We ran DFT (LDA) on GeSiO4 in P21 (+2% biaxial strain in the (001) plane) and found that its mean electron mass is 0.55 electron masses.

We ran DFT-PBEsol on monoclinic AlGa₂ScN₄ in Pm, No. 6 and found that its mean electron mass is 0.27 electron masses.

When orthorhombic VGaO₄ in Cmmm, No. 65 is calculated with DFT (LDA), the mean electron mass is 0.72 electron masses.

We ran WC on orthorhombic Al₄GaInP₆ in C222, No. 21 (+0.75% uniaxial strain along [010]) (remark: doubtful) and found that its mean electron mass is 0.35 electron masses.